First-principles data

Crystal & Space group & System & Theory & Remark & Result \\
\hline
Ca$_4$MgAg$_3$ & P4/mmm & $\mathrm{Va_{Ag}}^{0}$ (site 3 of 3), 32-atom supercell & hybrid DFT (HSE06) & - & DOS within ~0.4 eV of E$_F$ 0.631 states/eV per atom \\
W2Si3Ge & Amm2 & (010) surface, 4.6 Å film & optB88-vdW & - & computed band gap 0.00 eV \\
Ca$_4$Al$_3$Si & Pmm2 & $\mathrm{Zn_{Si}}$, substituted fraction x = 1/4 & DFT (r2SCAN) & - & ΔE$_{sub}$ 0.82 eV \\
V3Mo2 & R-3m & (11-20) surface, 6.3 Å film & r2SCAN+SOC & - & surface energy σ 2.98 J m-2 \\
TiNbSi$_4$ (001) & C2/m & 14.3 Å thick film & DFT (r2SCAN) & - & surface energy σ 1.60 J m-2 \\
Si$_2$CGe & Pmm2 & $\mathrm{Sn_{Si}}$ (site 6 of 6), substituted fraction x = 1/24 & DFT (LDA) & doubtful: it includes the strain energy of another functional's geometry & ΔE$_{sub}$ 1.24 eV \\
ZnCoTe2O6 & P21/c & - & r2SCAN+rVV10 & - & E$_{form}$ -1.24 eV per atom \\
La$_2$Au$_4$GaGe$_3$ & P$\bar{4}$m2 & $\mathrm{Si_{Ga}}$, substituted fraction x = 1/4 & DFT (PBEsol) & - & DOS within ~0.4 eV of E$_F$ 0.366 states/eV per atom \\
ordered GaP$_{0.4}$As$_{0.4}$Sb$_{0.2}$ & C2 & - & DFT (PBEsol) & - & E$_{form}$ -0.30 eV per atom \\
Pt$_5$In & - & thin (010)-oriented layer, approximately 8 Å thick, {110} in cubic notation, with palladium replacing the outermost platinum & HISS & - & computed band gap 0.00 eV \\
ScTi2Co3 & P4/mmm & - & DFT (PBEsol) & - & DOS within ~0.4 eV of E$_F$ 1.007 states/eV per atom; largest atomic spin magnetic moment 0.009 Bohr magnetons \\
La$_3$In$_2$ (010) & Immm & 7.4 Å thick film & hybrid DFT (HSE06) & doubtful: it includes the strain energy of another functional's geometry & surface energy σ 0.97 J m-2 \\
PbCl2-type calcium fluoride & - & $\mathrm{Gd_{Ca}}$, substituted fraction x = 1/8 & DFT (PBEsol) & - & a-axis length 5.962 Å; unit cell dimension b 3.588 Å; unit-cell edge length c 7.005 Å; doped-site bond distance d$_{avg}$, averaged over the 7 nearest neighbours 2.390 Å; volumetric strain based on volume per atom 2.405 % \\
6R-tantalum diselenide & - & $\mathrm{Zr_{Ta}}$ (site 1 of 2), substituted fraction x = 1/8 & DFT (LDA) & doubtful: the cells may differ in a second way, such as a distortion that only some of them made, so their differences needn't come from the stated change & DOS within ~0.4 eV of E$_F$ 0.501 states/eV per atom \\
Ca$_3$RhZn$_3$ & P$\bar{1}$ & $\mathrm{La_{Ca}}$ (8-fold site), substituted fraction x = 1/12 & DFT (PBEsol) & - & a-axis length 4.078 Å; unit cell dimension b 5.760 Å; unit-cell edge length c 14.71 Å; doped-site bond distance d$_{avg}$, averaged over the 8 nearest neighbours 3.100 Å; volumetric strain based on volume per atom 0.404 % \\
TaNiGe (001) & Pnma & 10.7 Å thick film & HSEsol & - & DOS within ~0.2 eV of E$_F$ 0.480 states/eV per atom \\